{"compound": "4H-SiC", "space_group": "P63mc", "system": "vanadium (V, which isn't a vacancy) on Si's site next to interstitial H, 4H polytype, charge -1, spin 1/2, on the hexagonal site of Si, about Cs symmetry, nucleus: Si with 4 C at 1.84 to 1.89 Å, 3.13 Å from the atom with the most spin, mean of 2 alike", "method": "DD-PBE0 on HSE06 geometries", "remark": "a mean over unlike nuclei or directions; the isotropic part lacks core polarization", "isotropic ²⁹Si hyperfine coupling a [MHz]": -20.0, "axial ²⁹Si hyperfine coupling b (A∥ = a + 2b) [MHz]": -1.31}